amorphous HfO2 with 6.7 F per nm², surface Hf atom (bonded to 3 O and 4 F, and to Cl of the adsorbate; 2.7 Å below the adsorbate-free surface's top heavy atom) beside intact adsorbed HCl, coverage 0.84 per nm²
functional: PBEsol ΔSCF on r2SCAN+rVV10 geometries
remark: its lab check passed, but had no case like this; one small patch, and a learned potential made the glass; the surface is metastable, as it has a lower form; its calibration, in a metal, may not carry over; at best metastable, as a reacted form is lower; less sure for a transition metal in a compound
binding energy Eb of the hafnium 4f7/2 level with respect to the vacuum level of the surface without adsorbates (calibrated to one measured line): 22.42 eV